Calculated properties

Compound	Case	Theory	Remark	ΔH_298 with respect to the isolated reactants [kJ/mol]
reactant-side complex in the vapor-phase Al(CH3)3 + SiH3OSiOSiH3 reaction producing Al(Si(CH3)(OSiH3)2)(CH3)2	singlet; second reactant: a molecular model of a twofold Si, which is a silylene; surface modeled: silica	ωB97M-V//ωB97X-D3(BJ)	not checked against measurements	-61.6
reactant complex of the gas-phase ligand exchange Pt(MeCp)(CH3)3 + AlH(CH3)2 → PtH(MeCp)(CH3)2 + Al(CH3)3	spin multiplicity 1	PW6B95-D3(BJ)//ωB97X-D3(BJ)	not checked against measurements	-67.3
reactant complex of the gas-phase ligand exchange Cu(iPr-amd) + Al(CH3)2Cl → CuCl + Al(iPr-amd)(CH3)2	singlet; iPr-amd: N,N'-diisopropylacetamidinate	PW6B95-D3(BJ)//ωB97X-D3(BJ)	not checked against measurements	-237.8
reactant complex of the gas-phase reaction CoCp(CO) + C6H5OH → CoH(OC6H5)Cp(CO)	triplet; second reactant: a molecular model of a phenolic hydroxyl; surface modeled: an oxidised carbon mask, or a resist	PW6B95-D3(BJ)//ωB97X-D3(BJ)	not checked against measurements	-24.7
intermediate in the gas-phase ligand-exchange reaction SiF4 + AlH(CH3)2 → SiHF3 + Al(CH3)2F	spin singlet, original and newly formed bonds coexisting	ωB97M-V//ωB97X-D3(BJ)	not checked against measurements	-22.4
reactant complex of the gas-phase abstraction Cu(iPr-amd) + H → Cu(CH3CH(CH3)NC(CH3)NC(CH3)CH3) + H2	doublet; iPr-amd: N,N'-diisopropylacetamidinate	r²SCAN-D4//ωB97X-D3(BJ)	not checked against measurements	-227.0
the reactant complex of the gas-phase reaction Al(CH3)3 + HOSiH2OSiH2OH → Al(OSiH2OSiH2OH)(CH3)2 + CH4	singlet; second reactant: a molecular model of a pair of neighbouring silanols; surface modeled: silica	PBE0-D3(BJ)//ωB97X-D3(BJ)	not checked against measurements	-78.2
intermediate in the gas-phase ligand-exchange reaction TaF5 + AlH(CH3)2 → TaHF4 + Al(CH3)2F	spin singlet, original and newly formed bonds coexisting	ωB97M-V//ωB97X-D3(BJ)	not checked against measurements	-139.6
reactant complex of the gas-phase reaction HfCp2Cl2 + Si(O)(OSiH3)2 → Hf(OSi(OSiH3)2(cyclo[CHCHCHCHCH]))CpCl2	singlet; second reactant: a molecular model of a silanone, which is an Si=O; surface modeled: silica	r²SCAN-D4//ωB97X-D3(BJ)	not checked against measurements	-75.6
reactant complex of the gas-phase oxidative addition Ir(acac)(CO) + SiH2Cl2 → IrH(SiHCl2)(acac)(CO)	singlet; acac: acetylacetonate	PW6B95-D3(BJ)//ωB97X-D3(BJ)	not checked against measurements	-98.3
intermediate in the gas-phase ligand-exchange reaction TaI5 + AlCl3 → TaClI4 + AlCl2I	spin singlet, original and newly formed bonds coexisting	PW6B95-D3(BJ)//ωB97X-D3(BJ)	not checked against measurements	-102.9
entrance-channel complex of the gas-phase IrF6 + Zn(C2H5)2 → Ir(C2H5)F5 + Zn(C2H5)F exchange reaction	quartet state	r²SCAN-D4//ωB97X-D3(BJ)	not checked against measurements; strong spin-orbit coupling is left out	-184.8
entrance-channel complex of the gas-phase PtF6 + AlCl3 → PtClF5 + AlCl2F exchange reaction	2S+1 = 3	PBE0-D3(BJ)//ωB97X-D3(BJ)	not checked against measurements; strong spin-orbit coupling is left out	-225.1
product complex of the gas-phase protolysis CoCp(CO)2 + CH3OH → Co(CH3O)(CO)2 + CpH	spin multiplicity 1	ωB97M-V//ωB97X-D3(BJ)	not checked against measurements	107.1
the reactant complex of the gas-phase addition MoO2Br2 + NH3 → MoO(NH2)(OH)Br2	singlet	PW6B95-D3(BJ)//ωB97X-D3(BJ)	not checked against measurements	-60.8
the reactant complex of the gas-phase reaction Si(OCH3)3(CH2CH2CH3) + SiH(OSiH3)3 → Si(OCH3)2(CH2CH2CH3)(Si(OSiH3)3) + CH3OH	singlet; second reactant: a molecular model of a hydride; surface modeled: silica	PBE0-D3(BJ)//ωB97X-D3(BJ)	not checked against measurements	-32.9